V9Ti2Re [Cmmm] (+3% biaxial strain in the (010) plane) was studied in DFT-LDA, where its computed E_g equals 0.00 eV.